Within ωB97M-V//ωB97X-D3(BJ), the gas-phase ligand exchange between Zr(N(CH$_3$)$_2$)4 and Si$_2$H$_6$ yielding Zr(N(CH$_3$)$_2$)3(SiH$_3$) and SiH$_3$N(CH$_3$)$_2$ is found to have a Eckart tunneling factor at the highest transition state (100 °C) of 1, a Eckart tunneling factor at the highest transition state (200 °C) of 1, a Eckart tunneling factor at the highest transition state (300 °C) of 1 and a Eckart tunneling factor at the highest transition state (400 °C) of 1. Within ωB97M-V//ωB97X-D3(BJ), the gas-phase reaction of TaF$_5$ with CH$_3$C(O)OH to form Ta(CH$_3$C(O)O)F$_4$ by proton transfer and HF elimination is found to have a Eckart tunneling factor at the highest transition state (100 °C) of 1, a Eckart tunneling factor at the highest transition state (200 °C) of 1, a Eckart tunneling factor at the highest transition state (300 °C) of 1 and a Eckart tunneling factor at the highest transition state (400 °C) of 1. Within ωB97M-V//ωB97X-D3(BJ), the gas-phase addition MoO2(acac)2 + BH3 → MoH(O)(BH2O)(acac)2 (acac: acetylacetonate) is found to have a Eckart tunneling factor at the highest transition state (100 °C) of 1, a Eckart tunneling factor at the highest transition state (200 °C) of 1, a Eckart tunneling factor at the highest transition state (300 °C) of 1 and a Eckart tunneling factor at the highest transition state (400 °C) of 1. the gas-phase addition of HF to OsO$_4$ to form OsO$_3$(OH)F was studied in ωB97M-V//ωB97X-D3(BJ), where its Eckart tunneling factor at the highest transition state (100 °C) equals 1.8, its Eckart tunneling factor at the highest transition state (200 °C) equals 1.4, its Eckart tunneling factor at the highest transition state (300 °C) equals 1.3 and its Eckart tunneling factor at the highest transition state (400 °C) equals 1.2. Within ωB97M-V//ωB97X-D3(BJ), the gas-phase insertion AlCl3 + GeH2 → Al(GeH2Cl)Cl2 is found to have a Eckart tunneling factor at the highest transition state (100 °C) of 1, a Eckart tunneling factor at the highest transition state (200 °C) of 1, a Eckart tunneling factor at the highest transition state (300 °C) of 1 and a Eckart tunneling factor at the highest transition state (400 °C) of 1. the exchange reaction SiH$_3$I(g) + AlH$_3$(g) → SiH$_4$(g) + AlH$_2$I(g) was studied in ωB97M-V//ωB97X-D3(BJ), where its Eckart tunneling factor at the highest transition state (100 °C) equals 1, its Eckart tunneling factor at the highest transition state (200 °C) equals 1, its Eckart tunneling factor at the highest transition state (300 °C) equals 1 and its Eckart tunneling factor at the highest transition state (400 °C) equals 1. Within ωB97M-V//ωB97X-D3(BJ), RuCl4 + N2O → RuOCl4 + N2 (O transfer, gas phase) (remark: spin-contaminated) is found to have a Eckart tunneling factor at the highest transition state (100 °C) of 1.5, a Eckart tunneling factor at the highest transition state (200 °C) of 1.3, a Eckart tunneling factor at the highest transition state (300 °C) of 1.2 and a Eckart tunneling factor at the highest transition state (400 °C) of 1.1. Within ωB97M-V//ωB97X-D3(BJ), the exchange reaction Sn(CH$_3$)$_4$(g) + BH$_3$(g) → SnH(CH$_3$)$_3$(g) + BH$_2$CH$_3$(g) is found to have a Eckart tunneling factor at the highest transition state (100 °C) of 1.1, a Eckart tunneling factor at the highest transition state (200 °C) of 1, a Eckart tunneling factor at the highest transition state (300 °C) of 1 and a Eckart tunneling factor at the highest transition state (400 °C) of 1. Rh(CH$_2$CHCH$_2$)$_3$ + HBr → Rh(CH$_2$CHCH$_2$)$_2$Br + CH$_3$CHCH$_2$ (gas-phase protonolysis) was studied in ωB97M-V//ωB97X-D3(BJ), where its Eckart tunneling factor at the highest transition state (100 °C) equals 2.3, its Eckart tunneling factor at the highest transition state (200 °C) equals 1.7, its Eckart tunneling factor at the highest transition state (300 °C) equals 1.4 and its Eckart tunneling factor at the highest transition state (400 °C) equals 1.3. SiHF$_2$N(CH$_3$)$_2$ + HF → SiF$_3$N(CH$_3$)$_2$ + H$_2$ (gas-phase protonolysis) was studied in ωB97M-V//ωB97X-D3(BJ), where its Eckart tunneling factor at the highest transition state (100 °C) equals 1.9, its Eckart tunneling factor at the highest transition state (200 °C) equals 1.5, its Eckart tunneling factor at the highest transition state (300 °C) equals 1.3 and its Eckart tunneling factor at the highest transition state (400 °C) equals 1.2. Within ωB97M-V//ωB97X-D3(BJ), the gas-phase protolysis TaHCp2(OH)2 + H2O → TaCp2(OH)3 + H2 is found to have a Eckart tunneling factor at the highest transition state (100 °C) of 2.4, a Eckart tunneling factor at the highest transition state (200 °C) of 1.7, a Eckart tunneling factor at the highest transition state (300 °C) of 1.4 and a Eckart tunneling factor at the highest transition state (400 °C) of 1.3. SiI$_2$(CH$_3$)$_2$ + HI → SiI$_3$CH$_3$ + CH$_4$ (gas-phase protonolysis) was studied in ωB97M-V//ωB97X-D3(BJ), where its Eckart tunneling factor at the highest transition state (100 °C) equals 1.1, its Eckart tunneling factor at the highest transition state (200 °C) equals 1, its Eckart tunneling factor at the highest transition state (300 °C) equals 1 and its Eckart tunneling factor at the highest transition state (400 °C) equals 1. Within ωB97M-V//ωB97X-D3(BJ), Si(OCH$_3$)(OH)$_3$ + H$_2$O → Si(OH)$_4$ + CH$_3$OH (gas-phase protonolysis) is found to have a Eckart tunneling factor at the highest transition state (100 °C) of 1.7, a Eckart tunneling factor at the highest transition state (200 °C) of 1.4, a Eckart tunneling factor at the highest transition state (300 °C) of 1.2 and a Eckart tunneling factor at the highest transition state (400 °C) of 1.2. Within ωB97M-V//ωB97X-D3(BJ), MoO(CH$_3$O)$_2$Cl$_2$ + CH$_3$OH → MoO(CH$_3$O)$_3$Cl + HCl (gas-phase protonolysis) is found to have a Eckart tunneling factor at the highest transition state (100 °C) of 1, a Eckart tunneling factor at the highest transition state (200 °C) of 1, a Eckart tunneling factor at the highest transition state (300 °C) of 1 and a Eckart tunneling factor at the highest transition state (400 °C) of 1. Within ωB97M-V//ωB97X-D3(BJ), the exchange reaction SiHCl$_3$(g) + Ga(CH$_3$)$_3$(g) → SiHCl$_2$CH$_3$(g) + Ga(CH$_3$)$_2$Cl(g) is found to have a Eckart tunneling factor at the highest transition state (100 °C) of 1, a Eckart tunneling factor at the highest transition state (200 °C) of 1, a Eckart tunneling factor at the highest transition state (300 °C) of 1 and a Eckart tunneling factor at the highest transition state (400 °C) of 1. Within ωB97M-V//ωB97X-D3(BJ), the gas-phase ligand exchange In(CH3)3 + Si(CH3)3(N(CH3)2) → In(N(CH3)2)(CH3)2 + Si(CH3)4 is found to have a Eckart tunneling factor at the highest transition state (100 °C) of 1, a Eckart tunneling factor at the highest transition state (200 °C) of 1, a Eckart tunneling factor at the highest transition state (300 °C) of 1 and a Eckart tunneling factor at the highest transition state (400 °C) of 1. WOFI$_3$ + HI → WOI$_4$ + HF (gas-phase protonolysis) was studied in ωB97M-V//ωB97X-D3(BJ), where its Eckart tunneling factor at the highest transition state (100 °C) equals 1.4, its Eckart tunneling factor at the highest transition state (200 °C) equals 1.2, its Eckart tunneling factor at the highest transition state (300 °C) equals 1.2 and its Eckart tunneling factor at the highest transition state (400 °C) equals 1.1. the gas-phase protolysis Sc(MeCp)3 + CH3OH → Sc(CH3O)(MeCp)2 + MeCpH (MeCpH: 1-methylcyclopentadiene) was studied in ωB97M-V//ωB97X-D3(BJ), where its Eckart tunneling factor at the highest transition state (100 °C) equals 1, its Eckart tunneling factor at the highest transition state (200 °C) equals 1, its Eckart tunneling factor at the highest transition state (300 °C) equals 1 and its Eckart tunneling factor at the highest transition state (400 °C) equals 1. Within ωB97M-V//ωB97X-D3(BJ), the gas-phase silylation MoH2Cp2 + Si2Cl6 → MoH(SiCl3)Cp2 + SiHCl3 is found to have a Eckart tunneling factor at the highest transition state (100 °C) of 1, a Eckart tunneling factor at the highest transition state (200 °C) of 1, a Eckart tunneling factor at the highest transition state (300 °C) of 1 and a Eckart tunneling factor at the highest transition state (400 °C) of 1. WCl$_5$ + H$_2$O$_2$ → W(OOH)Cl$_4$ + HCl (gas-phase protonolysis) was studied in ωB97M-V//ωB97X-D3(BJ), where its Eckart tunneling factor at the highest transition state (100 °C) equals 1.5, its Eckart tunneling factor at the highest transition state (200 °C) equals 1.3, its Eckart tunneling factor at the highest transition state (300 °C) equals 1.2 and its Eckart tunneling factor at the highest transition state (400 °C) equals 1.1. Within ωB97M-V//ωB97X-D3(BJ), the exchange reaction HfF$_4$(g) + SiCl(CH$_3$)$_3$(g) → HfClF$_3$(g) + SiF(CH$_3$)$_3$(g) is found to have a Eckart tunneling factor at the highest transition state (100 °C) of 1, a Eckart tunneling factor at the highest transition state (200 °C) of 1, a Eckart tunneling factor at the highest transition state (300 °C) of 1 and a Eckart tunneling factor at the highest transition state (400 °C) of 1. Within ωB97M-V//ωB97X-D3(BJ), the gas-phase ligand exchange Rh(C2H5)2Cl + Zn(C2H5)2 → Rh(C2H5)3 + Zn(C2H5)Cl is found to have a Eckart tunneling factor at the highest transition state (100 °C) of 1, a Eckart tunneling factor at the highest transition state (200 °C) of 1, a Eckart tunneling factor at the highest transition state (300 °C) of 1 and a Eckart tunneling factor at the highest transition state (400 °C) of 1. the gas-phase reaction of MoI$_4$ with CH$_3$CH(CH$_3$)OH to form Mo(CH$_3$CH(CH$_3$)O)I3 by proton transfer and HI elimination was studied in ωB97M-V//ωB97X-D3(BJ), where its Eckart tunneling factor at the highest transition state (100 °C) equals 1.5, its Eckart tunneling factor at the highest transition state (200 °C) equals 1.3, its Eckart tunneling factor at the highest transition state (300 °C) equals 1.2 and its Eckart tunneling factor at the highest transition state (400 °C) equals 1.2. Within ωB97M-V//ωB97X-D3(BJ), Ta(CH$_3$O)$_4$(NH$_2$) + NH$_3$ → Ta(CH$_3$O)$_3$(NH$_2$)$_2$ + CH$_3$OH (gas-phase protonolysis) is found to have a Eckart tunneling factor at the highest transition state (100 °C) of 1, a Eckart tunneling factor at the highest transition state (200 °C) of 1, a Eckart tunneling factor at the highest transition state (300 °C) of 1 and a Eckart tunneling factor at the highest transition state (400 °C) of 1.